DFT results

With LAK ΔSCF on r²SCAN geometries, we obtain for an O atom (neighbours Zn at 2.03 Å (which has 4 O), In at 2.05 Å (4 O), In at 2.10 Å (5 O); 2.81 Å from the defect) at an O vacancy holding one H (charge +1; as H on metal; the missing O was bonded to 3 In and 1 Ga; nearest metals Ga at 1.9 Å, In at 2.3 Å, In at 2.4 Å, In at 2.5 Å and In at 3.0 Å) in reduced-density amorphous InGaZnO4 (ρ = 5.53 g cm⁻³) (remark: not checked against measurements; a learned potential made the glass; without the cell's charged background, about 0.2 eV higher per unit of positive charge) an O 1s core-level binding energy shift relative to the O average in the defect-free film of 0.29 eV.

Calculations on an O atom (neighbours Ga at 1.86 Å (which has 4 O), Zn at 2.02 Å (4 O), Zn at 2.10 Å (4 O), In at 2.34 Å (5 O); 2.66 Å from the defect) at interstitial H (charge -1; as H on metal; nearest metals Ga at 1.7 Å, In at 1.9 Å, Zn at 2.7 Å, In at 3.1 Å and Zn at 3.2 Å) in amorphous In-Ga-Zn oxide (In:Ga:Zn = 1:1:2) with HSE06 ΔSCF on r²SCAN geometries (remark: not checked against measurements; a learned potential made the glass; usually not the lowest form at this charge; without the cell's charged background, about 0.2 eV higher per unit of positive charge) yield an O 1s core-level binding energy shift relative to the O average in the defect-free film of 0.47 eV.

Calculations on an O atom (neighbours Ga at 1.84 Å (which has 4 O), In at 2.11 Å (5 O), In at 2.21 Å (6 O); 2.57 Å from the defect) at an O vacancy (charge 0; the missing O was bonded to 2 In and 2 Ga; nearest metals Ga at 1.8 Å, In at 1.9 Å, Ga at 2.2 Å, In at 2.7 Å and Ga at 3.3 Å) in a-InGaO (In:Ga = 3:1) with LAK ΔSCF on r²SCAN geometries (remark: not checked against measurements; a learned potential made the glass; it may ionize in a larger cell) yield an O 1s core-level binding energy shift relative to the O average in the defect-free film of 0.13 eV.

With PBEsol ΔSCF on HSE06 geometries, we obtain for an O atom (bonded to 2 Si at 1.64 Å with an angle of 149°; 2.5 Å from the defect's centre; 2.9 Å into the amorphous SiO2 from the interface) at an O vacancy (charge 0; 0.9 Å into the amorphous SiO2 from the interface) in a stack of SiO2 on Si0.75Ge0.25(110) strained to Si (remark: atoms' shifts narrowly missed their lab check; one small model of the interface) an O 1s binding energy shift with respect to the same atom without the defect of -0.27 eV, a contribution of initial-state effects to the oxygen 1s XPS shift compared with the same atom without the defect of 0.13 eV and a final-state relaxation contribution to the O 1s BE shift vs. the same atom with no defect of -0.40 eV.

With PBEsol ΔSCF on r²SCAN geometries, we obtain for a N substitutional on O in Cu2O (Pn-3m) (charge -1, atom: O with 4 Cu at 1.83 to 1.87 Å, 3.7 Å from the defect) (remark: such values missed their lab check) a change in oxygen 1s binding energy from its perfect-crystal value of -0.56 eV.

With HSE06 ΔSCF, we obtain for an O atom (bonded to 2 Si at 1.63 Å with an angle of 151°; 3.5 Å from the defect's centre; 0.1 Å into the amorphous SiO2 from the interface) at a Si dangling bond (backed by three Si, a centre of the Pb family) (charge +1; 1.5 Å into the Si from the interface) in a stack of model structure 2 for the SiO2-on-Si(110) system (remark: atoms' shifts narrowly missed their lab check; one small model of the interface) a ΔBE(O 1s) vs. the interior mean of defect-free amorphous SiO2 of -0.55 eV.

Calculations on an O atom (in C9H24HfN3O3; bonded to H and O) of the adsorbed product of the step O-Hf(NEtMe)3* + O3 → O-Hf(NEtMe)2(NMeCHMe-OOOH)* (earlier: Hf(NEtMe)4 binds at O-H and loses NEtMe as HNEtMe) on α-cristobalite SiO2(101) with 4.9 single silanols per nm² (coverage 0.61 per nm²) with PBEsol ΔSCF on r²SCAN+rVV10 geometries (remark: not checked against measurements; the product may have lower forms; less sure, as electrons probably drifted into a level that the hole pulls down) yield a ΔBE(O 1s) vs. O bonded to O in O3(g) of -2.18 eV.

With PBEsol ΔSCF on r²SCAN+rVV10 geometries, we obtain for an O atom (bonded to Mo, and to Al of the surface) of intact adsorbed MoOCl4 on clean α-Al2O3(0001) (surface coverage 0.73 nm⁻²) (remark: not checked against measurements; partly dissociated, with a bond stretched by over 18%; a bond of the surface opens; less sure, as electrons probably drifted into a level that the hole pulls down) an O 1s binding energy shift relative to O bonded to Mo in gas-phase MoOCl4 of -1.80 eV.

Calculations on an O atom (bonded to O and 2 Hf of the surface) of adsorbed atomic O on OH-terminated m-HfO2(-111) (terminal OH: 2.3 nm⁻², bridging OH: 2.3 nm⁻²) (surface coverage 0.76 nm⁻²) with HSE06 ΔSCF on r²SCAN+rVV10 geometries (remark: not checked against measurements; less sure, as electrons probably drifted into a level that the hole pulls down) yield a ΔBE(O 1s) vs. gas-phase H2O (reference O bonded to 2 H) of -2.32 eV.

With HSE06 ΔSCF on r²SCAN geometries, we obtain for an O atom (neighbours In at 2.04 Å (which has 6 O), In at 2.08 Å (6 O), In at 2.19 Å (6 O)) in In-Ga-Zn oxide (amorphous, 3:1:2 metal atomic ratio) (pristine structure from quench run 7) (remark: not checked against measurements; a learned potential made the glass) an O 1s core-level binding energy shift relative to the O average in the defect-free film of -0.39 eV.

Calculations on an O atom (neighbours In at 2.07 Å (which has 5 O), In at 2.14 Å (5 O), In at 2.18 Å (5 O), In at 2.33 Å (6 O)) in amorphous In2O3 (a-In2O3) (pristine structure from quench run 4) with r²SCAN ΔSCF (remark: not checked against measurements; a learned potential made the glass) yield an O 1s core-level binding energy shift relative to the O average in the defect-free film of 0.25 eV.

Calculations on the O atom (of those within 4 Å) whose 1s level changes most at an O vacancy holding one H (charge +1) in In-Ga-Zn oxide (amorphous, 1:1:4 metal atomic ratio) with LAK ΔSCF on r²SCAN geometries (remark: not checked against measurements; a learned potential made the glass; without the cell's charged background, about 0.2 eV higher per unit of positive charge; some sites include a lasting rearrangement of the glass) yield an avg. ΔBE(O 1s) (12 sites, vs. mean O BE of the defect-free film) of 0.23 eV, a XPS binding-energy shift of O 1s from the oxygen average in the defect-free film (lowest value among 12 sites) of -0.81 eV, a maximum ΔE_B(O 1s) over 12 sites, referenced to the mean for O in the defect-free film of 0.83 eV, an O 1s XPS binding energy shift from the oxygen average of the defect-free film, mean of the 3 sites coordinated to 1 Ga and 3 Zn of 0.21 eV, an O 1s XPS binding energy shift from the oxygen average of the defect-free film, mean of the 3 sites coordinated to 2 In and 2 Zn of 0.47 eV and an O 1s BE shift vs. the defect-free film's O mean (average of the 3 sites with 4 Zn as bonded neighbors) of 0.21 eV.

With r²SCAN ΔSCF on HSE06 geometries, we obtain for an O atom (bonded to 1 H at 0.98 Å and 2 Si at 1.77 to 1.78 Å; bonded to the added H; 5.8 Å into the amorphous SiO2 from the interface) at interstitial H (charge +1; 5.7 Å into the amorphous SiO2 from the interface) in a stack of a-HfO2 on a-SiO2 (remark: atoms' shifts narrowly missed their lab check; one small model of the interface; includes this model's interface dipole) a ΔBE(O 1s) vs. the interior mean of defect-free amorphous HfO2 of 5.40 eV.